First-principles data

Nb replacing one Pd atom in isolated 1L pentagonal PdSe2; dielectric-dependent range-separated hybrid r²SCAN (remark: such values missed their lab check); transition level ε(+/0) measured from the VBM: 0.76 eV; transition level ε(+/0) measured down from the CBM: 2.04 eV; ε(+1/0) − E_vac: -5.54 eV
cubic scandia [Ia-3, cubic], silicon replacing oxygen; G0W0 from r²SCAN + r²SCAN relaxation energies (remark: a charge may not be stable; the host's gap may be too narrow; not converged with the cell's size; not checked against measurements); transition level ε(0/-) measured from the VBM: 5.11 eV; transition level ε(-/2-) measured from the VBM: 5.21 eV
cubic ordered Mg0.25Zn0.75Se [P-43m, cubic], lithium replacing magnesium, atomically ordered alloy; r²SCAN with HSE06 band edges + a polaron self-interaction correction (remark: the host's gap may be too narrow; this method missed its lab check); transition level ε(0/-) measured from the VBM: 0.43 eV; transition level ε(0/-) measured down from the CBM: 2.20 eV
alpha-quartz germania [P3121, trigonal], rhodium replacing germanium; DD-RSH-CAM (remark: not converged with the cell's size; less sure for a partly filled d or f shell; an unsure finite-size correction; the carriers may be the host's own; a charge may not be stable; the host's gap may be too wide); transition level ε(5+/4+) measured from the VBM: 1.04 eV; transition level ε(5+/4+) measured down from the CBM: 7.34 eV
ordered Hf0.5Zr0.5O2 [Pc, monoclinic], strontium replacing hafnium, overall spin moment 1 μB when the defect charge is -1, 0 μB when it is -2; HSE06 (remark: one charge is never the lowest (negative U)); transition level ε(-/2-) measured from the VBM: 1.02 eV; transition level ε(-/2-) measured down from the CBM: 4.59 eV
monoclinic IGZO [P2/m, monoclinic], tin–vacancy defect pair (Sn_In–v_Zn), cation-ordered structure, In site coordinated by 6 O, average distance 2.19 Å, total magnetic moment 1 μB for q = 0 and 0 μB for q = -1; r2SCAN (remark: one charge is never the lowest (negative U); this method missed its lab check); transition level ε(0/-) measured from the VBM: 0.21 eV; transition level ε(0/-) measured down from the CBM: 1.58 eV
vacancy–substitutional complex V_S–Si_Mo in a freestanding 2H-MoS2 sheet; r²SCAN+rVV10 (remark: such values missed their lab check); transition level ε(+/0) measured from the VBM: 0.10 eV; transition level ε(+/0) measured down from the CBM: 1.67 eV; ε(+1/0) − E_vac: -6.06 eV; transition level ε(0/-) measured from the VBM: 1.28 eV; transition level ε(0/-) measured down from the CBM: 0.49 eV; ε(0/-1) − E_vac: -4.88 eV
B-tantala [C2/c, monoclinic], lead replacing tantalum; HSE06 (remark: spin-orbit coupling matters here, and is left out; the carriers may be the host's own; a charge may not be stable; the host's gap is unsure; not checked against measurements); transition level ε(+/0) measured from the VBM: 0.66 eV
wurtzite GaN [P63mc], Al on Ga's site next to Li on Ga's site, net spin 2 μB at charge 0 and 1 μB at charge -1; DD-r²SCAN; transition level ε(0/-) measured from the VBM: 0.88 eV; transition level ε(0/-) measured down from the CBM: 2.81 eV
c-boron nitride, boron antisite on the nitrogen site, overall spin moment 2 μB when the defect charge is 0, 1 μB when it is -1; HISS (remark: the spin is unsure; this method missed its lab check); transition level ε(0/-) measured from the VBM: 2.96 eV; transition level ε(0/-) measured down from the CBM: 3.69 eV
4H-SiC [P63mc], Ga on Si's site next to O on C's site, in its lowest form at each charge; DD-r²SCAN (remark: its two charges lie on unlike sites or axes; not checked against measurements); transition level ε(+/0) measured from the VBM: 2.83 eV; dε(+1/0)/dP, referenced to the VBM: 19 meV/GPa; shift per unit pressure of the (+1/0) trap depth measured from the conduction band edge, E_C − E_T: -16 meV/GPa
rhombohedral LaAlO3 [R-3c], vacancy of La, net spin 3 μB at charge 0 and 2 μB at charge -1; HSE06 (remark: the spin is unsure); transition level ε(0/-) measured from the VBM: 0.55 eV; transition level ε(0/-) measured down from the CBM: 4.91 eV